Calculated properties

MgTaNbO6 (P-421m), (101) surface, 8.4 Å film / r²SCAN / computed energy band gap 3.3 eV
orthorhombic Cu3 Ni1 (Pmmm, no. 47), (110) slab, 8.3 Å thick layer / r²SCAN / E_vac − EF 4.9 eV